| compound | space group | case | theory | remark | surface energy [J m⁻²] |
|---|---|---|---|---|---|
| Ba2SrZn2Ga2 | R-3m | (11-20) surface, 11.2 Å film | HSE | doubtful: it includes the strain energy of another functional's geometry | 0.60 |